{"formula": "bare Cu(111)", "case": "reaction Mo(MeCp)(CO)2(NO) → C8H6MoNO3* + H* (by C-H scission; Mo(MeCp)(CO)2(NO) = dicarbonyl(methylcyclopentadienyl)(nitrosyl)molybdenum), 0.88 nm² cell", "xc": "RPBE//r²SCAN+rVV10", "remark": "not checked against measurements", "reaction energy (from the separated reactants to the adsorbed products) [eV]": 1.61}